- amorphous Si2N2O with 1.7 NH2, 3.4 OH and 3.4 NH per nm², reaction O-H* + Si3H8 → O-SiH(SiH3)2* + H2, 1.18 nm² cell, gas at 10 Pa: transition-state theory on HSE06-D3(BJ)//r2SCAN+rVV10 (remark: r2SCAN+rVV10 missed its lab check on sticking probabilities; its edge-sharing tetrahedra may be unusually reactive; one patch of a glass that a learned potential made; the slab has a lower form) log10(net TOF / s⁻¹) at 150 °C, without competing reactions -8.9, log10(net TOF / s⁻¹) at 250 °C, without competing reactions -7.3, log10(net TOF / s⁻¹) at 350 °C, without competing reactions -6.3, log10(net TOF / s⁻¹) at 450 °C, without competing reactions -5.4